Calculated properties

| formula | symmetry | system | functional | remark | result |
|---|---|---|---|---|---|
| amorphous HfO2 between TaN(001) electrodes with 4.8 more O per nm² | - | O atom (bonded to 2 Hf at 2.01 to 2.18 Å and 1 Ta at 2.03 Å; 2.2 Å from the defect's centre; 2.1 Å into the amorphous HfO2 from the electrode's outer plane) at interstitial H (1.8 Å into the amorphous HfO2 from the electrode's outer plane) in a stack | r²SCAN | one small model of the interface; the stack has a lower, rebuilt form | net atomic charge of O from Bader analysis of the ground state -1.27 e; number of electrons gained by the core-ionized atom in bands within ~1 eV of EF -0.01 |
| amorphous In-Ga-Zn oxide (In:Ga:Zn = 1:1:4) | - | In atom (bonded to 5 O; to 6 O without the defect; 2.44 Å from the defect) at an O vacancy holding one H (charge +1; as H on metal; the missing O was bonded to 1 In and 3 Zn; nearest metals Zn at 1.8 Å, Zn at 1.8 Å, Zn at 2.0 Å, In at 2.4 Å and Ga at 3.6 Å) | r²SCAN | such values missed their lab check, which had only other elements; a learned potential made the glass | indium-115 quadrupolar coupling C_Q -218 MHz; quadrupolar asymmetry parameter ηQ 0.82 |
| SnF4(001) | - | ligand transfer F* + BCl3 → Cl* + BFCl2, which hands Cl to a top Sn atom (originally bonded to 6 F; already with 2 Cl in place of as many F), 1.65 nm² cell | HSE06-D3(BJ)//r2SCAN+rVV10 | not checked against measurements; a state may be metastable | energy of the separated products relative to the separated reactants, in the most stable surface configuration found -0.46 eV |
| layered hexagonal (held flat) AlN with Mg on 12.5% of the cation sites and Ge on 12.5% of the cation sites | - | stress-free, one quasi-random Al36Mg6Ge6N48 cell | r2SCAN+rVV10 | - | effective coordination number of nitrogen 4.5; average bond distance of N to its bonded neighbors 1.955 angstrom |
| 2H-AlN | - | complex formed by a boron dopant on an aluminum site and a nitrogen-site vacancy, charge +2, Cs symmetry, local vibrational mode: the highest of 2 | RPBE at r2SCAN's lattice | - | harmonic wavenumber ν̃ 975 cm^-1 |
| GaAs | F-43m | Fe on Ga's site at the Ga core of the perfect 60° dislocation, Burgers vector 1/2⟨110⟩, line along ⟨110⟩, glide plane (111), core structure: glide set, with a 5/7 ring and a single period, one defect per 16.0 Å of line | r²SCAN | this method missed its lab check in Si | binding energy to the dislocation in charge state 0 (positive = attractive) 0.23 eV |
| SiC | P63mc | He interstitial at the Si-core 90° basal Shockley partial dislocation, 4H polytype, Burgers vector 1/3⟨1-100⟩, line along ⟨11-20⟩, glide plane (0001), core structure: glide set, with the double-period reconstruction, one defect per 12.3 Å of line | dielectric-dependent r2SCAN hybrid on r2SCAN geometries | the same calculation in r2SCAN missed its lab check in Si | binding energy to the dislocation in charge state 0 (positive = attractive) 0.59 eV |
| alpha-quartz GeO2 | - | complex formed by a fluorine dopant on an oxygen site and an oxygen-site vacancy, charge +1, atom: O with 3 Ge at 1.85 to 2.04 Å, 2.0 Å from the defect | PBEsol ΔSCF on r2SCAN geometries | such values missed their lab check | O 1s core-level shift (CLS) referenced to the ideal bulk crystal 1.71 eV |
| clean TiN(100) | - | F atom (bonded to Ta, and to Ti of the surface; one of 4 alike) of intact adsorbed TaF5, coverage 0.86 per nm² | RPBE ΔSCF on r2SCAN+rVV10 geometries | its lab check passed, but had no case like this | F 1s binding energy (referenced to the Fermi level, calibrated to one measured line) 685.75 eV |
| HfO2/SiO2 gate stack on Si0.75Ge0.25(001) biaxially strained to Si | - | Si atom (bonded to 1 O at 1.62 Å, 1 F at 1.78 Å, 1 Si at 2.35 Å and 1 Ge at 2.44 Å; bonded to the added F; 0.3 Å into the Si0.75Ge0.25 from the Si0.75Ge0.25/SiO2 interface at the channel's upper face) at an O vacancy with added F (charge +1; at the Si0.75Ge0.25/SiO2 interface at the channel's upper face) in a stack | HSE | one small model of the interface; the alloy is an ordered stand-in | ground-state Si partial charge from intrinsic atomic orbitals 1.03 e |
| α-cristobalite SiO2(101) surface with 4.9 single silanol groups per nm² | - | C atom (in CH5GaN; bonded to 3 H and Ga) of the adsorbed product of the step O-GaMe2* + NH3 → O-GaMe(NH2)* + CH4 (earlier: GaMe3 binds at O-H and loses Me as CH4), coverage 0.61 per nm² | r2SCAN on r2SCAN+rVV10 geometries | the product may have lower forms | Bader atomic charge q(C) in the electronic ground state -0.37 e; final-state Bader charge of C, including the core-hole charge -1.21 e; ΔN_Bader of the adsorbate (core-hole state minus ground state, overestimates charge transfer) 0.14 |
| a Ge dangling bond (backed by two Ge and one O) near the interface of GeO2 on Ge(001) | - | 0.9 Å into the Ge from interface 1, total charge 0, reaction: Ge• + H2 → Ge-H + H | HISS | one path at one site in one model; not checked against measurements | ΔE of reaction, isolated reactants to isolated products 1.45 eV |
| H/Si0.5Ge0.5(100)-(2×1) with two H per dimer (one on each atom) | - | band of the Mo-Si stretch of Si bonded to two Ge, Mo and Si (mixed with the motion of the slab's own bonds; one mode per cell) at the reacting site after the step Si-H* + MoO2Cl2 → Si-MoO2Cl* + HCl, 1.2 nm² cell | r2SCAN+rVV10 | one random arrangement of the alloy; the product may have lower forms; less sure, as it couples to atoms that were held | contribution of the assigned motion to the band 57 % |
| InGaZnO4 | P2/m | complex formed by a lithium dopant on a zinc site and interstitial fluorine, Ga and Zn ordered in rows, charge +1, spin 3/2, about C1 symmetry, nucleus: Zn with 4 O at 1.94 to 1.98 Å, 4.22 Å from the atom with the most spin | DD-PBE0 on HSE06 geometries | - | zinc-67 nuclear quadrupole coupling constant (NQCC) -6.43 MHz; spin-up minus spin-down electron count in the atom's Voronoi cell 0.003 electrons |
| monoclinic ZrO2 | - | complex formed by a germanium dopant on a zirconium site and a nitrogen dopant on an oxygen site, charge +4, at a 3-fold site of O, C1 symmetry | RPBE at r2SCAN's lattice | - | d_min(N–O) at the defect 1.302 angstrom |
| breaking of the Si-Ge bond in a cluster model of SiGe, SiF3-Ge(GeH3)3, on reaction with F⁻ in the aqueous phase | - | 3 further explicit waters, etchant at 1 mol/L, associative path | ωB97M-V/SMD//B3LYP-D4 | this method missed its lab check | electronic energy of the fourth intermediate relative to the separated reactants (with the bond broken and a new group on the center) -82.2 kJ/mol; ΔE_elec(TS5), H transfer, referenced to separated reactants -72.3 kJ/mol; electronic energy of the post-reaction complex with respect to the separated reactants -177.6 kJ/mol |